Computed values

With r²SCAN, we obtain for YPd8Ag2 (space group C2/m) an interband imaginary permittivity ε″ at 0.5 eV of 57, an interband imaginary permittivity ε″ at 0.75 eV of 47, an interband imaginary permittivity ε″ at 1 eV of 37, an interband imaginary permittivity ε″ at 1.25 eV of 34, an interband imaginary permittivity ε″ at 1.5 eV of 28 and an interband imaginary permittivity ε″ at 2 eV of 22.

Calculations on triclinic DyPSe4 (space group P-1) with r2SCAN+rVV10 shifted to the HSE06 gap yield a RI at 589 nm (20° from the c axis) of 2.64, an index of refraction at 15° to the b-axis for a wavelength of 589 nm of 2.77 and a refractive index at 589 nm for light polarized almost perpendicular to the bc plane of 2.90.

Calculations on K2(NO2)(NO3) (space group P1) with r²SCAN yield a splitting of the top two valence bands of 0.97 eV.

Calculations on hexagonal Nd2Ni12P7 (space group P-6) with r²SCAN yield a B0 of 176 GPa.

Calculations on triclinic C14H9F3N4O (space group P-1) with r2SCAN+rVV10 yield a cell volume per atom of 9.8 Å^3/atom.

Calculations on Ti4Zn3In (space group P4/mmm) with r²SCAN yield a largest sphere-integrated spin magnetic moment of 0.82 Bohr magnetons and an energy by which the best altermagnetic configuration is favored over the best non-altermagnetic one of -113 meV per magnetic atom.

With r2SCAN+rVV10, we obtain for KHg5Cl11 (space group C2/m) a ΔHf of -1.03 eV per atom.

Calculations on rhombohedral SrPdCuZn (space group R3m) with r²SCAN yield an unscreened Drude ħω_p of 5.46 eV, a lowest principal unscreened plasma frequency of 3.08 eV, an energy of the lowest-lying plasmon of 6.87 eV, a plasmonic quality factor −ε1/ε2 at 633 nm of 1.3, a solar absorptance of an opaque sample of 32 % and a luminous transmittance of a 10 nm thick film of 52 %.